First-principles data

PBE predicts that the ZrNb(001) surface (P2₁/m) (t_film = 17.0 Å) has a density of states within about 0.2 eV of the Fermi level of 1.329 states/eV per atom.

r2SCAN gives the Hf₄CN₂(100) surface (I4/mmm) (t_film = 6.7 Å) a density of states within about 0.2 eV of the Fermi level of 0.438 states/eV per atom.

PBEsol gives the (110) surface of CoNiAl2 (P4/mmm) (4.0 Å film) a density of states within about 0.2 eV of the Fermi level of 0.806 states/eV per atom.

PBE gives the Bi₂O₂Te(100) surface (I4/mmm) (t_film = 5.9 Å) a density of states within about 0.2 eV of the Fermi level of 0.178 states/eV per atom.

LDA gives the (111) surface of L12 TiNi3 (Pm-3m) (4.1 Å film) a density of states within about 0.2 eV of the Fermi level of 1.175 states/eV per atom.

PBEsol predicts that the NaBa₃N(112̄0) surface (P6₃/mmc) (t_film = 8.3 Å) has a density of states within about 0.2 eV of the Fermi level of 1.023 states/eV per atom.

PBEsol predicts that the (110) surface of FeCo2NiB2 (Fmm2) (5.4 Å film) has a density of states within about 0.2 eV of the Fermi level of 0.791 states/eV per atom, a spin polarisation near the Fermi level of -53.05 % and a largest spin moment on one atom of 2.493 μB.

revPBE gives the hexagonal NbSi₂(0001) surface (t_film = 4.4 Å) a density of states within about 0.2 eV of the Fermi level of 0.564 states/eV per atom.